amorphous phase of InGaZnO4 (270 K/ps quench), O atom (bonded to 2 In and 1 Zn; 3.09 Å from the defect) at interstitial H (charge +1; as a hydroxyl; nearest metals Ga at 2.5 Å, Zn at 2.5 Å, Ga at 2.7 Å, Ga at 3.4 Å and In at 3.4 Å) by LAK on r2SCAN geometries (remark: such values missed their lab check; a learned potential made the glass) → quadrupole coupling C_Q of ¹⁷O 3.01 MHz
amorphous In-Ga-Zn oxide (In:Ga:Zn = 2:2:1), O atom (bonded to 3 In; to 3 In and 1 Zn without the defect; 3.31 Å from the defect) at interstitial H (charge -1; as a hydroxyl; nearest metals Zn at 2.5 Å, In at 2.7 Å, Zn at 2.7 Å, In at 3.0 Å and Ga at 3.1 Å) by HSE06 on r2SCAN geometries (remark: such values missed their lab check; a learned potential made the glass; metals trap two of the electrons, and in HSE06 such forms are almost never as stable as charge +1) → quadrupole coupling C_Q of ¹⁷O 5.02 MHz
amorphous In-Ga-Zn-O (In:Ga:Zn = 1:3:6), O atom (bonded to 1 In, 1 Ga and 1 Zn; to 1 In, 1 Ga and 2 Zn without the defect; 3.86 Å from the defect) at interstitial H (charge +1; as a hydroxyl; nearest metals Zn at 2.4 Å, Zn at 2.5 Å, Zn at 2.6 Å, Zn at 2.8 Å and Zn at 2.9 Å) by LAK on r2SCAN geometries (remark: such values missed their lab check; a learned potential made the glass; includes a lasting rearrangement of the glass) → quadrupole coupling C_Q of ¹⁷O 2.82 MHz
amorphous In-Ga-Zn-O (In:Ga:Zn = 2:1:1), O atom (bonded to 2 In, 2 Ga and 1 Zn; 4.00 Å from the defect) at interstitial H (charge -1; as a hydroxyl; nearest metals Ga at 2.4 Å, Ga at 2.7 Å, In at 2.7 Å, Ga at 2.8 Å and Ga at 3.1 Å) by r²SCAN (remark: such values missed their lab check; a learned potential made the glass; the structure isn't a minimum in HSE06; it may ionize in a larger cell; metals trap two of the electrons, and in HSE06 such forms are almost never as stable as charge +1) → quadrupole coupling C_Q of ¹⁷O 3.07 MHz, field-gradient asymmetry η 0.83